Calculated properties

Crystal  Case  Theory  Remark  Result
Mg-Ta co-doped Pbcn HfO<sub>2</sub> (3.12 cat.% Mg, 6.25 cat.% Ta)  zero external stress, random alloy modelled by one Hf<sub>29</sub>Ta<sub>2</sub>MgO<sub>64</sub> SQS  r2SCAN+rVV10  -  cell volume per cation 36.18 Å³
polar Pca2₁ Hf<sub>0.5</sub>Zr<sub>0.5</sub>O<sub>2</sub> with anion-site N at 3.12% and charge-compensating O vacancies at 1.56% of the O sites  (111) film, in-plane biaxial strain 0%, a single quasi-random Hf<sub>16</sub>Zr<sub>16</sub>O<sub>61</sub>N<sub>2</sub> configuration  r2SCAN+rVV10  -  cell volume per cation 33.66 Å³; avg. polar displacement of anions vs. ideal fluorite lattice sites 0.273 Å; mean of the two in-plane normal stresses (positive in tension) 0.5 GPa
tetragonal polymorph of ZrO<sub>2</sub> (P42/nmc) with 6.25% of its cation sites taken by Zn and 6.25% by W  zero external stress, random alloy modelled by one Zr<sub>28</sub>Zn<sub>2</sub>W<sub>2</sub>O<sub>64</sub> SQS  r2SCAN+rVV10  -  cell volume per cation 33.68 Å³
antipolar orthorhombic (Pbca) ZrO2 with Tb on 6.25% of the cation sites and compensating vacancies on 1.56% of the O sites  stress-free, one quasi-random Zr30Tb2O63 cell  r2SCAN+rVV10  -  cell volume per cation 34.07 Å³
polar orthorhombic (Pca21) ZrO2 with Gd on 12.5% of the cation sites and compensating vacancies on 3.12% of the O sites  clamped to the polar phase's (111) plane at 0% biaxial strain, in its own lowest orientation, one quasi-random Zr28Gd4O62 cell  r2SCAN+rVV10  -  cell volume per cation 35.00 Å³; mean of the two in-plane normal stresses (positive in tension) 0.6 GPa
polar orthorhombic (Pca21) HfO2 with Ca on 6.25% of the cation sites and Nb on 12.5% of the cation sites  stress-free, one quasi-random Hf26Nb4Ca2O64 cell, uniform polarization reversal through the tetragonal structure  r2SCAN+rVV10  the tetragonal structure is distorted  saddle-point volume per cation site 33.44 Å³; theoretical E<sub>g</sub> (at the transition state) 3.5 eV
tetragonal polymorph of HfO<sub>2</sub> (P42/nmc) with 6.25% of its cation sites taken by Si and 6.25% by Ti  zero external stress, random alloy modelled by one Hf<sub>28</sub>Si<sub>2</sub>Ti<sub>2</sub>O<sub>64</sub> SQS  r2SCAN+rVV10  the tetragonal cell is distorted, and is tetragonal only on average  cell volume per cation 32.79 Å³
polar o-ZrO<sub>2</sub> co-doped with cation-site Y (3.12%) and anion-site Cl (1.56%)  zero external stress, random alloy modelled by one Zr<sub>31</sub>YO<sub>63</sub>Cl SQS  r2SCAN+rVV10  -  cell volume per cation 34.35 Å³; avg. polar displacement of anions vs. ideal fluorite lattice sites 0.296 Å
polar orthorhombic (Pca21) ZrO2 with La on 6.25% of the cation sites and Ta on 6.25% of the cation sites  (001) film at +2% biaxial strain, one quasi-random Zr28La2Ta2O64 cell, uniform polarization reversal with the polar and spacer layers swapping roles  r2SCAN+rVV10  the band's highest image may be no saddle  saddle-point volume per cation site 35.51 Å³; theoretical E<sub>g</sub> (at the transition state) 4.4 eV
(Be, Si)-codoped w-AlN with Be on 4.17% and Si on 4.17% of cation sites  zero stress, single Al<sub>44</sub>Be<sub>2</sub>Si<sub>2</sub>N<sub>48</sub> SQS, lowest-energy unconstrained switching path found, 48 f.u. reversed  r2SCAN+rVV10  -  saddle-point volume per cation site 20.81 Å³; c/a ratio in the transition-state geometry 1.616; theoretical E<sub>g</sub> (at the transition state) 4.2 eV
HfO<sub>2</sub>:La (Pca2₁, La on 12.5% of cation sites, 3.12% of O sites vacant for charge balance), dopants filling adjacent (010) cation planes in turn  supercell of Hf<sub>28</sub>La<sub>4</sub>O<sub>62</sub>, σ<sub>ij</sub> = 0 for all components  r2SCAN+rVV10  -  cell volume per cation 34.49 Å³; avg. polar displacement of anions vs. ideal fluorite lattice sites 0.257 Å
w-Zn<sub>0.67</sub>Mg<sub>0.33</sub>O with 8.33% Al and 4.17% compensating vacancies on the cation sublattice  zero stress, single Zn<sub>26</sub>Mg<sub>16</sub>Al<sub>4</sub>O<sub>48</sub> SQS, lowest-energy unconstrained switching path found, 48 f.u. reversed  r2SCAN+rVV10  -  saddle-point volume per cation site 23.03 Å³; c/a ratio in the transition-state geometry 1.571; theoretical E<sub>g</sub> (at the transition state) 1.8 eV
orthorhombic Pca2₁ ZrO<sub>2</sub>  epitaxially strained to the (011) plane of the polar phase at +3% biaxial strain, in its own lowest-energy orientation  r2SCAN+rVV10  -  cell volume per cation 35.18 Å³; mean of the two in-plane normal stresses (positive in tension) 9.0 GPa
wurtzite GaN with Mg on 12.5% of the cation sites and Sn on 12.5% of the cation sites  stress-free, one quasi-random Ga36Mg6Sn6N48 cell, uniform polarization reversal through the layered hexagonal structure  r2SCAN+rVV10  -  saddle-point volume per cation site 23.11 Å³; c/a ratio in the transition-state geometry 1.381; theoretical E<sub>g</sub> (at the transition state) 1.1 eV
Sr-doped antipolar orthorhombic Pbca Hf<sub>0.75</sub>Zr<sub>0.25</sub>O<sub>2</sub> with 6.25% Sr on the cation sites and 3.12% charge-compensating O vacancies on the O sites  zero external stress, random alloy modelled by one Hf<sub>23</sub>Zr<sub>7</sub>Sr<sub>2</sub>O<sub>62</sub> SQS  r2SCAN+rVV10  -  cell volume per cation 33.57 Å³
antipolar orthorhombic Pbca HfO<sub>2</sub> with cation fractions of 6.25% yttrium and 6.25% niobium  film constrained in plane to the (001) net of the polar phase, biaxially strained by +2%, own lowest-energy orientation, alloy modeled by one Hf<sub>28</sub>Y<sub>2</sub>Nb<sub>2</sub>O<sub>64</sub> SQS  r2SCAN+rVV10  -  cell volume per cation 33.78 Å³; mean of the two in-plane normal stresses (positive in tension) 7.8 GPa
antipolar orthorhombic Pbca HfO<sub>2</sub> with cation fractions of 3.12% strontium and 6.25% tantalum  zero external stress, random alloy modelled by one Hf<sub>29</sub>Ta<sub>2</sub>SrO<sub>64</sub> SQS  r2SCAN+rVV10  -  cell volume per cation 33.04 Å³
Hf<sub>0.25</sub>Zr<sub>0.75</sub>O<sub>2</sub>:Al (Pca2₁, 6.25% cation-site substitution, 1.56% of O sites vacant for charge balance)  stress-free, one SQS (Zr<sub>23</sub>Hf<sub>7</sub>Al<sub>2</sub>O<sub>63</sub>), homogeneous switching, polar layers become spacers and spacers become polar  r2SCAN+rVV10  -  saddle-point volume per cation site 33.50 Å³; theoretical E<sub>g</sub> (at the transition state) 4.1 eV
ZrO<sub>2</sub>:Er (Pca2₁, 6.25% cation-site substitution, 1.56% of O sites vacant for charge balance)  (001) layer under equibiaxial strain of +2%, one Zr<sub>30</sub>Er<sub>2</sub>O<sub>63</sub> special quasi-random cell, domain-wall-free switching with interchange of spacer and polar sublayers  r2SCAN+rVV10  4f levels left out  saddle-point volume per cation site 35.38 Å³; theoretical E<sub>g</sub> (at the transition state) 3.8 eV
Sr,Ta-codoped polar orthorhombic Hf<sub>0.5</sub>Zr<sub>0.5</sub>O<sub>2</sub> (Pca2₁) with 3.12% Sr and 6.25% Ta on the cation sites  stress-free, one SQS (Zr<sub>15</sub>Hf<sub>14</sub>Ta<sub>2</sub>SrO<sub>64</sub>), homogeneous switching, polar layers become spacers and spacers become polar  r2SCAN+rVV10  -  saddle-point volume per cation site 33.85 Å³; theoretical E<sub>g</sub> (at the transition state) 4.4 eV
HfO<sub>2</sub>:Gd (Pca2₁, 6.25% cation-site substitution, 1.56% of O sites vacant for charge balance)  uniform cation-plane-crossing switching path through Pbcm (oxygen crosses), (111) film, ε<sub>biax</sub> = +1%, one quasirandom Hf<sub>30</sub>Gd<sub>2</sub>O<sub>63</sub> cell  r2SCAN+rVV10  4f levels left out  saddle-point volume per cation site 33.41 Å³; theoretical E<sub>g</sub> (at the transition state) 3.9 eV
polar orthorhombic (Pca21) Hf0.5Zr0.5O2 with Sn on 6.25% of the cation sites  (001) film at +2% biaxial strain, one quasi-random Hf15Zr15Sn2O64 cell, uniform polarization reversal through the tetragonal structure  r2SCAN+rVV10  the tetragonal structure is no minimum here, so the path may pass by others  saddle-point volume per cation site 34.60 Å³; theoretical E<sub>g</sub> (at the transition state) 4.6 eV
Sc,W-codoped polar orthorhombic Hf<sub>0.5</sub>Zr<sub>0.5</sub>O<sub>2</sub> (Pca2₁) with 6.25% Sc and 3.12% W on the cation sites  zero stress, single Zr<sub>15</sub>Hf<sub>14</sub>Sc<sub>2</sub>WO<sub>64</sub> SQS, lowest-energy unconstrained switching path found, 32 f.u. reversed  r2SCAN+rVV10  -  saddle-point volume per cation site 33.64 Å³; theoretical E<sub>g</sub> (at the transition state) 3.4 eV
polar orthorhombic (Pca21) HfO2 with Sn on 6.25% of the cation sites  (001) film at 0% biaxial strain, one quasi-random Hf30Sn2O64 cell, uniform polarization reversal with the polar and spacer layers swapping roles  r2SCAN+rVV10  -  saddle-point volume per cation site 33.19 Å³; theoretical E<sub>g</sub> (at the transition state) 4.7 eV